Task: estimate the HSE06 hybrid DFT result for an O vacancy in a stack of monoclinic HfO2(001) between TaN(001) electrodes (4.4 Å from the electrode's outer plane at interface 1, in the monoclinic HfO2, at a site bonded to 3 Hf, 7.5×10¹³ per cm²) (remark: one site in one model; only its sign was checked against measurements).
Answer: ΔΦe, positive for increasing effective work function -0.01 eV

Q: What does rev-vdW-DF2 give for N2H4* → NH2NH* + H* on Mo(110) precovered with 8.9 Cl/nm² (surface cell area 1.12 nm²) (remark: not checked against measurements; the layer rearranges into a higher form than its reference, and a lower one may exist)?
A: The reaction energy with each species adsorbed separately is -0.51 eV.

Q: What does a mean-field microkinetic model on optB88-vdW//rev-vdW-DF2 (worse than guessing on published processes) give for thermal ALD of CuAl2 on Al-terminated θ-CuAl2(001) from [CuCl]3, then Al(N(CH3)2)3, then H2 (doses: 10 Pa for 2 s then 100 Pa for 10 s then 100 Pa for 10 s, with 5 s purges) (remark: this model missed its lab check; growth from the precursor alone may be false; saturation is unsure, as dense layers rebuild the surface; self-limited growth, off the film's composition, with solid C favoured)?
A: The net Al gain per ALD cycle at a substrate temperature of 200 °C is 0.39 atoms/nm² and the net Cu gain per ALD cycle at a substrate temperature of 200 °C is 4.6 atoms/nm².

Task: estimate the r2SCAN+rVV10 result for one W atom on free-standing monolayer 1H-MoSe2 with one Se vacancy in the upper face (where it lands from below) (remark: this method missed its lab check).
Answer: signed height from the midplane of the layer, positive above -1.31 Å

Task: estimate the scalar-relativistic Hartree-Fock result for a two-atom system of uncharged Mg and Tc in free space (lowest potential curve found, separated-atom asymptote set to zero) (remark: not checked against measurements).
Answer: interatomic potential at 1.8 Å 5.978 eV, interatomic potential at 2 Å 3.379 eV, interatomic potential at 2.2 Å 1.907 eV and interatomic potential at 2.4 Å 1.131 eV

Q: What does ωB97M(2)//PBE0-D3(BJ) give for the gas-phase reaction [Ca(NH2)2]2 → 2 Ca(NH2)2 (remark: not checked against measurements)?
A: The enthalpy change of dissociation at 298 K is 304.4 kJ/mol.

Task: estimate the r2SCAN+rVV10 result for rearranged, initially bare β-Ga2O3(010) with 2.9 O/nm² each replaced by 2 F (1.37 nm² surface cell) (remark: a rebuilt layer, which a real surface needn't reach).
Answer: highest occupied state of the slab's upper half relative to the vacuum level -7.40 eV and CBM of the slab's upper half vs. vacuum -4.55 eV

Task: estimate the non-spin-polarized r2SCAN+rVV10//rev-vdW-DF2 result for CH3C(CH2)CH3* dissociation to CH3C(CH)CH3* + H* at the (111) surface of copper (remark: the same calculation in rev-vdW-DF2 missed its lab check; these minima needn't be the lowest).
Answer: forward activation energy from the local minimum immediately preceding the transition state 1.384 eV and barrier of the reverse reaction from the nearest minimum on the product side of the transition state 0.807 eV

Task: estimate the rev-vdW-DF2 result for the adsorbate cyclo[C(CH2CH3)CH2CH2CH2CH2] on a NiAl(110) slab with Al and Ni both in the terminating layer.
Answer: shortest C–Al bond length between adsorbate and surface 2.09 Å and length of the longest C-C bond within the adsorbed species 1.55 Å

Task: estimate the LAK on r2SCAN geometries result for an In atom (bonded to 5 O; 3.44 Å from the defect) at an O vacancy holding one H (charge -1; as H on metal; the missing O was bonded to 2 In and 1 Ga; nearest metals In at 1.7 Å, In at 1.8 Å, In at 2.1 Å, In at 3.0 Å and In at 3.6 Å) in amorphous phase of In-Ga-Zn-O with 4:1:1 cation stoichiometry (remark: such values missed their lab check, which had only other elements; a learned potential made the glass; it may ionize in a larger cell; metals trap two of the electrons, and in HSE06 such forms are almost never as stable as charge +1).
Answer: ¹¹⁵In C_Q 267 MHz

Q: What does transition-state theory on optB88-vdW//r2SCAN+rVV10 give for the reaction Mo(NMe2)4 → Mo(NMe2)3* + NMe2* (Mo(NMe2)4 = tetrakis(dimethylamido)molybdenum) at a full inhibitor layer of acetylacetone (enol) (bound by Hacac → C5H7O2* + ½ H2; 2.7 per nm²) on bare W(110) (1.48 nm² cell, gas at 10 Pa) (remark: not checked against measurements; a structure isn't fully relaxed; from a constrained structure, not a true saddle; its electronic state is in doubt; the inhibitors move aside, over an unknown barrier; with estimated vibrations)?
A: The lg(k/s⁻¹) for the reaction starting from the adsorbed state, 250 °C is -46.2.

Task: estimate the LAK on r2SCAN geometries result for a Ga atom (bonded to 4 O at 1.80 to 1.89 Å) (the higher in coupling of 2 such) in amorphous phase of In-Ga-Zn-O with 2:3:1 cation stoichiometry (no defects, quench #1) (remark: such values missed their lab check; a learned potential made the glass; the sign means little, as η is near 1).
Answer: C_Q(⁷¹Ga) 16.3 MHz

Q: What does r2SCAN with HSE06 band edges give for C on O's site in wurtzite ZnO [P63mc] (in the growth that favours it most, with chemical potentials relative to the elements of 0 eV for C and -3.28 eV for O) (remark: the defect may not keep this charge in a larger cell; not checked against measurements)?
A: The formation energy at the VBM for charge state -2 is 9.62 eV.

Task: estimate the ωB97M-V//ωB97X-D3(BJ) result for the gas-phase ion-pair formation e⁻ + AlMe2Ph → AlMe2⁺ + Ph⁻ + e⁻ (remark: not checked against measurements).
Answer: thermochemical reaction threshold ΔE(0 K) 9.00 eV

Q: What does HSE06 hybrid DFT give for the B-vacancy pair (BSi–VN) in β-Si3N4 (charge -1, spin 1/2, on the N site with 3 Si at a mean 1.73 Å, about Cs symmetry, nucleus: B with 3 N at 1.47 to 1.50 Å, part of the defect, 3.37 Å from the atom with the most spin) (remark: this charge is never the stable one)?
A: The e²qQ/h for ¹¹B is 3.38 MHz, the η is 0.02, the net spin within the atom's Voronoi cell is 0.011 electrons and the atomic p spin population ρp (PAW sphere) is 0.001 electrons.

Task: estimate the r2SCAN with semicore states result for an O atom (bonded to 1 Ga and 2 Zn at 1.81 to 1.89 Å) in amorphous phase of In-Ga-Zn-O with 1:3:6 cation stoichiometry (no defects, quench #4) (remark: such values missed their lab check; a learned potential made the glass).
Answer: C_Q(¹⁷O) 4.99 MHz

Q: What does r2SCAN meta-GGA give for a Zn atom (bonded to 3 O and 1 H; to 4 O without the defect; 1.68 Å from the defect) at an O vacancy holding two H (charge +2; as one H on metal and a hydroxyl; the missing O was bonded to 1 In, 1 Ga and 1 Zn; nearest metals Zn at 1.7 Å, Ga at 2.0 Å, In at 2.8 Å, Zn at 3.3 Å and Zn at 3.3 Å) in amorphous In-Ga-Zn oxide (In:Ga:Zn = 5:1:6) (remark: not checked against measurements; a learned potential made the glass; without the cell's charged background, about 0.2 eV higher per unit of positive charge; with the core hole its sign may differ)?
A: The Zn 1s BE shift (initial state only) vs. mean Zn BE of the defect-free film is 0.97 eV and the initial-state Zn 1s core-level shift (CLS) from the same atom's binding energy in the pristine structure is 1.01 eV.

Q: What does r2SCAN meta-GGA give for interstitial H near the interface of Al2O3 on 4H-SiC(0001) (2.0 Å into the amorphous Al2O3 from interface 1, the Si face, (0001), of 4H-SiC against Al2O3, bonded to 1 O at charge +1, bonded to 2 Al at charge -1) (remark: one site in one model; shallow levels aren't counted)?
A: The most stable defect charge state at the valence-band edge of 4H-SiC is 1 e and the thermodynamically stable charge state with the Fermi level at the 4H-SiC CBM is -1 e.

Q: What does ωB97M-V//r2SCAN+rVV10 give for the reaction Ru(tmm)(CO)3 → Ru(tmm)(CO)2* + CO (Ru(tmm)(CO)3 = tricarbonyl(trimethylenemethane)ruthenium) at a full inhibitor layer of butyltrihydroxysilane (bound by Si(nBu)(OH)3 → SiC4H11O3* + H*; 2.8 per nm²) on methylated amorphous SiO2 (a model of SiOCH), with 2.8 Si-CH3 and 1.4 OH per nm² (1.45 nm² cell) (remark: not checked against measurements; a surface atom is drawn up, over an unknown barrier; an unconfirmed saddle; one patch of a glass that a learned potential made; the slab may have a lower form)?
A: The apparent activation energy relative to the separated reactants is 1.14 eV, the transition-state energy relative to the adsorbed state is 1.81 eV and the TS energy on the inhibited surface relative to that on the uninhibited surface, each at its best site is 0.02 eV.

Task: estimate the r2SCAN molecular dynamics result for one impact of a neutral 35 eV Ar atom on clean MgO(100) surface (incident along the normal, on a line that passes 1.09 Å from O at the top and 1.11 Å from Mg at the top, slab at 0 K, depths below the host's highest atom, negative above it) (remark: one trajectory, not a mean).
Answer: projectile depth d(t = 0.7 fs) -3.91 Å, projectile depth d(t = 5.5 fs) -3.28 Å, projectile depth d(t = 10.4 fs) -2.65 Å, projectile depth d(t = 15.2 fs) -2.02 Å, projectile depth d(t = 20.3 fs) -1.39 Å and projectile depth d(t = 24.6 fs) -0.96 Å

Task: estimate the HSE06 (relaxed in HSE06) result for V_O in a-In-Ga-O (In:Ga = 1:1) (structure 6, 180 atoms per cell, EF = EC, μ = ½E(O2)) (remark: a learned potential made the glass; not checked against measurements).
Answer: formation energy of the most stable site plus percolation barrier for migration, charge +2 3.50 eV

Task: estimate the HSE06+D3(BJ) result for an S vacancy with added 2 F near the interface of amorphous SiO2 on monolayer MoS2 (defect depth 1.5 Å from interface 1, host monolayer MoS2) (remark: one site in one model; one charge is only metastable; a nearby site is lower; a lower state of another sort isn't counted; this method missed its lab check).
Answer: trap energy above the valence band of 1L MoS2, +1/0 transition -0.13 eV

Task: estimate the B2GP-PLYP-D3(BJ)//ωB97X-D3(BJ) result for F⁻ production by DEA to gas-phase BF(OH) with B(OH) as the neutral fragment (remark: not checked against measurements).
Answer: thermochemical reaction threshold ΔE(0 K) 1.78 eV

Task: estimate the r2SCAN meta-GGA result for zinc-blende-type AlN alloyed with Er at a cation fraction of 33.3% (cell and ions relaxed to zero stress, single Al32Er16N48 SQS cell) (remark: not checked against measurements).
Answer: energy relative to the wurtzite phase 96.6 meV per formula unit